Calculations on TiCo6Ge5 (Cmmm) with HSEsol yield a volume of 12.0 Å³/atom.
With BLYP, we obtain for IrRhPb4 (P4/mmm) a DOS within ~0.2 eV of EF of 0.554 states/eV per atom.
Calculations on Fe5PtPdNi3 (Amm2) with HSE12s yield a magnetic moment of 1.91 μ_B/atom.
In experiments on S (octahedral (orthorhombic), Fddd), the density is 2.07 g/cm³ (273 K). With HSE06+D3, we obtain for S (sulfur) (P3_221) a lattice constant a of 8.030 angstrom, a lattice parameter c of 4.326 angstrom, a crystallographic density Dx of 1.983 g/cm3, a nearest-neighbor distance averaged over all atoms of 2.041 angstrom, a minimum first-shell distance around S of 2.039 angstrom and a longest S–neighbour distance in the first coordination sphere of 2.045 angstrom.
Calculations on In8P3Sb5 (C222) with r²SCAN yield a DOS within ~0.4 eV of EF of 0.402 states/eV per atom.
With mBEEF, we obtain for EuHg (R-3m) (remark: doubtful: it includes the strain energy of another functional's geometry) an E − E(CsCl-type) of 159.6 meV/atom.
Calculations on Al6Se5S (P3m1) ((0001)-plane biaxial strain: +3%, cell clamped out of plane) with rev-vdW-DF2 yield a conduction-band effective mass of 0.46 m_0.
Calculations on NiPtCu6 (P4/mmm) with r²SCAN yield a ΔHf of -0.06 eV atom⁻¹.